Crystal	Space group	Theory	DD-r²SCANH Eg(min. direct) − Eg(fundamental) [eV]
F6 Fr1 Hf1 Rb1	Cm	DD-r2SCANH with spin-orbit coupling	0.00
Hf1 O8 Th1 Ti2	I-4	DD-r2SCANH with spin-orbit coupling	0.21
Cu1 K2 P1	Cmcm	DD-r2SCANH with spin-orbit coupling	0.11
Al1 O6 P1 Si1	I222	DD-r2SCANH	0.10
βII-Li3VO4	-	DD-r2SCANH	0.07
In2 Mg2 Se5	P-3m1	DD-r2SCANH with spin-orbit coupling	0.00
O6 Se2 Th1	C2/c	DD-r2SCANH with spin-orbit coupling	0.02
α-PbSnF4	-	DD-r2SCANH with spin-orbit coupling	0.21
Cs1 H1 O4 S1	P1	DD-r2SCANH with spin-orbit coupling	0.00
Ag1 Bi1 O8 W2	I-4	DD-r2SCANH with spin-orbit coupling	0.10
O2 Te1	P41212	DD-r2SCANH with spin-orbit coupling	0.27
La2 O2 Pt1	P-3m1	DD-r2SCANH with spin-orbit coupling	0.00
Ba1 Bi2 O6	P-31m	DD-r2SCANH with spin-orbit coupling	0.02
K3TaS4	Pnma	DD-r2SCANH with spin-orbit coupling	0.00
Br4 Li1 Sc1	P2/c	DD-r2SCANH with spin-orbit coupling	0.09
Y3CHSe2	R3m	DD-r2SCANH with spin-orbit coupling	0.21
Li2 O3 Ti1	C2/m	DD-r2SCANH	0.06
Bi2 F5 Li3 O2	Cmc21	DD-r2SCANH with spin-orbit coupling	0.10
F8 In1 Pa1	P-4	DD-r2SCANH with spin-orbit coupling	0.06
Au1 K1 Na2 O2	Pnnm	DD-r2SCANH with spin-orbit coupling	0.03
B2 Be2 O5	P21	DD-r2SCANH	0.36
Al1 Be1 Li2 Na1 S4	P21	DD-r2SCANH	0.20
RaHfO3	Pm-3m	DD-r2SCANH with spin-orbit coupling	0.00